{"formula": "phosphorus diffusion along the (10-11)[1-210] symmetric tilt grain boundary in hexagonal close-packed ruthenium", "xc": "PBEsol", "remark": "the same calculation in r2SCAN missed its lab check", "relative energy of substitutional P, referenced to the most stable P state there [eV]": 0.00, "excess energy of the P_Ru–V_Ru defect complex over the most favorable P state there [eV]": 1.83, "E(P interstitial or interstitialcy) − E(most stable P state there) [eV]": 2.21}